Calculated properties

Compound  System  Theory  Remark  ω$_{harm}$ [cm⁻¹]  Harmonic frequency with H replaced by D [cm⁻¹]
Si(110) slab with H atoms on the remaining surface sites  band of the torsion of SiH bonded to Si (mixed with the bend of H bonded to two Si; one mode per cell) at the reacting site after the step SiH2CH3* → SiH* + CH4(g) (at two bonded surface atoms (Si-SiH2CH3 and Si-H)), 1.3 nm² supercell  r2SCAN+rVV10  the product may have lower forms  518  382